Compound	Space group	System	Method	CBM effective mass [m₀]
GeSi3O8	C2/m, monoclinic	under an applied pressure of 6 GPa	RPBE+D3	0.47
Hg2ZnTe3	C2, monoclinic	(001) biaxial strain, ε = -1%	RPBE+D3	0.23